DFT results

Pt2Se3Tl (space group P-3m1); r2SCAN; E_f -0.52 eV per atom
BaSrZr2O6 (space group P4/mmm); r²SCANh; E_f -3.59 eV per atom